First-principles data

| formula | symmetry | case | method | remark | result | lab value |
|---|---|---|---|---|---|---|
| ordered Ge0.25Si0.75 | P3m1 | arsenic replacing germanium (As_Ge) (next to 1 Ge and 3 Si), 1 out of 9 | TPSS | doubtful | total spin moment ms of the cell 0.436 Bohr magnetons; highest spin moment of any atom 0.025 Bohr magnetons | - |
| GaIn3P3Sb | Pm | neutral phosphorus-site vacancy (V_P) (next to 4 In), supercell size: 32 atoms, reference: pure elements | PBEsol | - | ΔEf 1.4 eV | - |
| Al4InP3Sb2 | Cm | - | r²SCAN | - | atomic volume 25 Å3/atom | - |
| GaAgO2 | P3m1 | (11-20) surface, film thickness 9.3 Å | PBE | doubtful: the cells may differ in a second way, such as a distortion that only some of them made, so their differences needn't come from the stated change | EA 5.1 eV | - |
| In2FeS4 | I4_1/amd | - | r²SCAN | - | DOS near EF (about ±0.4 eV) 0.310 states/eV per atom; spin polarization near the Fermi level -99.91 %; highest spin moment of any atom 3.254 Bohr magnetons | - |
| phenacite-type Ge3N4 | - | (0001) surface, film thickness 6.1 Å | LDA | - | surface formation energy 2.3 J m-2 | - |
| HgCdMgTe3 | Imm2 | (0 1 0) surface, film thickness 6.9 Å | HSE06@PBE | - | calculated minimum vertical band gap 2.025 eV | - |
| ordered In0.5Ga0.5N | R3m | (11-20) surface, film thickness 5.0 Å | PBEsol | - | surface formation energy 1.6 J m-2 | - |
| gamma-brass Cd8Au5 | - | silver replacing gold (Ag_Au) (13-fold site), 1 out of 10 | LDA | doubtful | DOS near EF (about ±0.4 eV) 0.211 states/eV per atom | - |
| ordered AlAs0.5Sb0.5 | P-4m2 | (1 0 0) surface, film thickness 14.8 Å | HSEsol | - | EA 4.2 eV | - |
| BiSbSeTe2 | P2/m | sheet, 1 layer | r2SCAN+D3(BJ) | - | calculated minimum vertical band gap 1.180 eV | - |
| AgZn2InSe4 | Fmm2 | - | PBEsol | - | lattice constant a 8.228 Å; lattice constant b 8.231 Å; c 11.66 Å; D_calc 5.630 g/cm^3; mean distance to the closest neighbouring atom 2.490 Å; average distance from Ag to its 4 nearest neighbors 2.586 Å | - |
| InGaSb2 | Cm | neutral Sb vacancy (next to 4 In and 2 Sb), 32-atom cell | PBEsol | - | DOS near EF (about ±0.4 eV) 0.434 states/eV per atom | - |
| rock-salt ZrC | Fm-3m | (0 0 1) surface, film thickness 7.1 Å | PBE | - | surface formation energy 1.6 J m-2 | ZrC (Fm-3m): mean surface energy = 0.9 J/m² |
| CuAu-I ordered In0.5Ga0.5As | - | magnesium replacing indium (Mg_In), 1 out of 8 | PBEsol | - | ΔE_sub 0.0 eV | - |
| Al2In4As5P | P1 | - | PET-OMat-S (machine-learned potential) | - | isotropic shear modulus μ (Hill approximation) 30.50 GPa; VRH-averaged elastic modulus E 77.36 GPa; Γ-point frequency of the computational cell's topmost phonon branch 381.8 1/cm; enthalpy of mixing ΔH_mix from the Cm end members In6As5P and Al6As5P 4.977 meV per atom; Poisson's ratio (Voigt–Reuss–Hill average) 0.268; empirically estimated Vickers hardness 4.606 GPa | - |
| Sb2STe2 | R3m | Br substituting for S, 1 in 7 | PBE+D3(BJ) | - | lattice constant a 4.201 Å; c 28.48 Å; mean dopant-site bond length (CN = 3) 3.071 Å; relative change in volume per atom 2.034 % | - |
| TaWO4 | P-42_1m | neutral tungsten-site vacancy (V_W), 24 atoms/cell | r²SCAN | - | DOS near EF (about ±0.4 eV) 0.290 states/eV per atom | - |
| AlB2-type NbB2 | - | zirconium replacing niobium (Zr_Nb), 1 out of 8 | r²SCAN | - | DOS near EF (about ±0.4 eV) 0.312 states/eV per atom | - |
| zinc-blende SnC | - | - | LDA | - | bulk modulus B 143 GPa | - |
| TiTaO4 | Cmmm | - | RPBE | doubtful | DOS near EF (about ±0.4 eV) 0.477 states/eV per atom; spin polarization near the Fermi level 62.64 % | - |
| ordered Ta0.5Nb0.5P | Imm2 | (1 0 0) surface, film thickness 10.0 Å | PBE | - | calculated bandgap 0.0 eV | - |
| beta-K2CO3 | - | neutral copper at an interstitial site (Cu_i), 36 atoms/cell | r²SCAN | - | total spin moment ms of the cell 1 Bohr magnetons | - |
| Mo4S3Te2Se3 | Pm | - | rev-vdW-DF2 | - | atomic volume 21 Å3/atom | - |
| pyrite-type NiP2 | - | (0 0 1) surface, film thickness 5.4 Å | PBEsol | - | EA 4.8 eV | - |
| ordered NaCl0.8Br0.2 | R-3m | (11-20) surface, film thickness 6.0 Å | PBEsol | - | EA 2.1 eV | - |
| VTaH | Fdd2 | (0 1 0) surface, film thickness 9.1 Å | PBE | - | film thickness (nucleus to nucleus) 8.458 Å; smallest interatomic separation 1.758 Å | - |
| PbKP | Imma | - | PET-OMat-S (machine-learned potential) | - | formation enthalpy 0.0 eV per atom | - |
| AlInGaAs3 | P1 | - | PET-OMat-S+D3(BJ) (machine-learned potential) | - | atomic volume 25 Å3/atom | - |
| Al2Ga3As2Sb3 | Cm | neutral gallium-site vacancy (V_Ga) (next to 1 As and 3 Sb), supercell size: 30 atoms, reference: pure elements | PET-OMat-S (machine-learned potential) | - | ΔEf 2.0 eV | - |
| rutile SnO2 | P42/mnm | (100) surface, 7.2 Å film | PBE+D3(BJ) | - | calculated bandgap 1.6 eV | bulk SnO2 (rutile, P42/mnm): band gap = 3.6 eV (single crystal) |
| calcite LuBO3 | R-3c | Si substituting for B, 1 in 6 | PBE | - | lattice constant a 4.973 Å; c 16.20 Å; mean dopant-site bond length (CN = 3) 1.648 Å; relative change in volume per atom 2.113 % | - |